We ran r2SCAN on r2SCAN+rVV10 geometries on an F atom (bonded to W; F-W 1.85 Å) of intact adsorbed WF6 on bare NiAl(110) (coverage 1.08 per nm²) (remark: partly dissociated, with a bond stretched by over 18%; may be in another magnetic state; at best metastable, as a reacted form is lower) and found that its ground-state Bader charge of F is -0.59 e, its Q_Bader of F (final state, incl. core-hole charge) is 0.01 e and its core-hole-induced increase in the adsorbate's Bader electron count (overestimates CT) is 0.75.